## B19 TiPd (Pmma), (100) surface, 13.6 Å film
DFT (PBEsol) results
nearest-neighbor distance averaged over all atoms: 2.660 Å
slab thickness between the outermost nuclei: 11.24 Å
separation of the closest pair of atoms: 2.614 Å